Compound; Space group; Case; Functional; Remark; Result
triclinic C18H10Cl2O2S2; P-1; at p = 1 GPa; r2SCAN+D4; doubtful; orientationally averaged effective hole mass (harmonic average) 4.496 m_0
monoclinic C12H30I4N2; C2/m; at p = 1.5 GPa; HSE06; doubtful; orientationally averaged effective hole mass (harmonic average) 4.319 m_0
trigonal ordered Sc0.5In0.5N; P3m1; uniaxially strained by -3.6% along [0001]; PBEsol; -; orientationally averaged effective hole mass (harmonic average) 0.352 m_0
C7H4NiO2S7; C2/c; at 2 GPa; r2SCAN; -; orientationally averaged effective hole mass (harmonic average) 4.097 m_0
C18H12; C2/c; -; LDA; -; orientationally averaged effective hole mass (harmonic average) 1.999 m_0
anticotunnite Li2O; -; -; r2SCAN; -; orientationally averaged effective hole mass (harmonic average) 1.563 m_0
orthorhombic AsO8Sc2V; Amm2; -; PBEsol; doubtful; orientationally averaged effective hole mass (harmonic average) 1.752 m_0
monoclinic O6Si2Ti; C2; -; LDA; doubtful; orientationally averaged effective hole mass (harmonic average) 3.012 m_0
orthorhombic I2Li5N; Immm; -; LAK; doubtful; orientationally averaged effective hole mass (harmonic average) 3.923 m_0
BaCaAl4Se4Te4; C222; +0.75% uniaxial strain along [010]; EV93; -; orientationally averaged effective hole mass (harmonic average) 0.688 m_0
X2-O5SiY2; C2/c; +1% (010) biaxial strain; r2SCAN; doubtful; orientationally averaged effective hole mass (harmonic average) 2.038 m_0
pyrite-type N2Si; -; -; r2SCAN+rVV10; doubtful; orientationally averaged effective hole mass (harmonic average) 0.705 m_0
monoclinic C4H8N2O3; P21; at p = 3 GPa; rVV10; doubtful; orientationally averaged effective hole mass (harmonic average) 2.310 m_0
monoclinic AgSSeY; P21; at p = 4 GPa; mTASK; -; orientationally averaged effective hole mass (harmonic average) 0.541 m_0
monoclinic Bi2SSe2; C2/m; at p = 0.5 GPa; rev-vdW-DF2; -; orientationally averaged effective hole mass (harmonic average) 0.424 m_0
rhombohedral Ba6MoO12W; R-3; +2% (10-10) biaxial strain; r2SCAN; doubtful; orientationally averaged effective hole mass (harmonic average) 4.186 m_0
orthorhombic N; Immm; at p = 4.5 GPa; LAK; doubtful; orientationally averaged effective hole mass (harmonic average) 3.106 m_0
rhombohedral Cl2HK; R-3m; -; r2SCAN; doubtful; orientationally averaged effective hole mass (harmonic average) 2.032 m_0
orthorhombic CaPbSr; Pnma; -; PBEsol; doubtful: the gap is so narrow that the bands may be inverted; orientationally averaged effective hole mass (harmonic average) 0.202 m_0
monoclinic Mg2Pb3S5; C2/m; using the Pb3Cd2S5 cell parameters; PBEsol; -; orientationally averaged effective hole mass (harmonic average) 0.250 m_0
monoclinic Cd3KLiO4; Cm; -; PBEsol+D3; -; orientationally averaged effective hole mass (harmonic average) 0.742 m_0
monoclinic LuS4Ta; P2/c; -; r2SCAN; -; "orientationally averaged effective hole mass (harmonic average) 0.477 m_0; median energy of optical excitations 4.304 eV"
rhombohedral F6IrY; R-3; -; r2SCAN; doubtful: it relaxed to a cell whose proportions differ from the given one's by over 8%; "orientationally averaged effective hole mass (harmonic average) 4.274 m_0; Hill-averaged shear modulus G_H 15.89 GPa; polycrystalline Young's modulus (Hill) 38.09 GPa; c11 33.10 GPa; c12 3.04 GPa"
triclinic Cu8Ge3S12Si; P1; -; r2SCAN; -; orientationally averaged effective hole mass (harmonic average) 0.538 m_0
rhombohedral F6InIr; R-3; -; r2SCAN; doubtful; orientationally averaged effective hole mass (harmonic average) 7.917 m_0
In3GaAl2As6; Cm; +1.2% biaxial strain in the (001) plane; PBEsol; -; "orientationally averaged effective hole mass (harmonic average) 0.082 m_0; median energy of optical excitations 3.332 eV; strain energy per atom 2.252 meV/atom; mean in-plane stress σ_∥ (positive = tensile) 1.258 GPa"
trigonal O6Se2Zr; P-3m1; -3% (0001) biaxial strain; r2SCAN+D3(BJ); doubtful; orientationally averaged effective hole mass (harmonic average) 1.831 m_0
rhombohedral CdMg2S2Se; R3m; -; r2SCAN; -; "orientationally averaged effective hole mass (harmonic average) 0.484 m_0; Hill-averaged shear modulus G_H 18.58 GPa; polycrystalline Young's modulus (Hill) 50.23 GPa; c11 83.32 GPa; c12 46.37 GPa"
trigonal MnN2S2; P-3m1; -; TASK; -; "orientationally averaged effective hole mass (harmonic average) 0.857 m_0; largest on-site spin moment 3.505 Bohr magnetons"
monoclinic InNbO4; P2/c; +2% (001) biaxial strain; PBEsol; -; "orientationally averaged effective hole mass (harmonic average) 1.987 m_0; strain energy per atom 7.437 meV/atom; mean in-plane stress σ_∥ (positive = tensile) 5.083 GPa"
hexagonal Al2BaGa2O7; P63/m; at p = 4.5 GPa; rev-vdW-DF2; -; orientationally averaged effective hole mass (harmonic average) 2.156 m_0
orthorhombic CO2; Pbcn; at p = 1.5 GPa; HSE06+D3; doubtful: two programs disagree under rVV10; orientationally averaged effective hole mass (harmonic average) 2.718 m_0